* A15 Nb3Al (Pm-3n): GGA-PBEsol average volume per atom 17.0 Å3/atom
* PdCuZnAl (F-43m): r²SCAN+SOC average volume per atom 13.4 Å3/atom
* V7Cr (I4/mmm): PET-OMat-S (machine-learned potential) average volume per atom 13.2 Å3/atom
* HfNiSi (F-43m): MACE-MPA-0 (machine-learned potential) average volume per atom 16.0 Å3/atom
* Y4Po3Te (Pm-3m): r²SCAN+SOC average volume per atom 31.2 Å3/atom
* Li4NpO5 (I4/m): HISS average volume per atom 9.7 Å3/atom
* ordered AgCl0.5Br0.5 (I-42d): HSE12s average volume per atom 29.4 Å3/atom
* ordered CoSn0.5Ge0.5 (P21/c): r²SCAN average volume per atom 14.6 Å3/atom
* Ta3TiMo2Pt2 (I4mm): HSEsol average volume per atom 16.0 Å3/atom
* MoRh3Al2 (P4/mmm): r²SCAN+rVV10 average volume per atom 13.5 Å3/atom
* Hf5NbC3 (P31m): PET-OMat-S (machine-learned potential) average volume per atom 16.1 Å3/atom
* La5AuSn2 (Pbam): CHGNet 0.3.0 (machine-learned potential) average volume per atom 33.6 Å3/atom